Simulation summary

oxygen vacancy near the a-La2O3/a-SiO2 interface, z = 2.4 Å into a-La2O3 (z = 0 at interface 1), bonding neighbors: 3 La by r²SCAN (remark: one site in one model; shallow levels aren't counted; a charge that is stable in HSE06 wasn't tried in r2SCAN; a lower structure may be missing) => stable charge with the Fermi level at the VBM of amorphous La2O3 2 e, stable charge with the Fermi level at the CBM of amorphous La2O3 0.00 e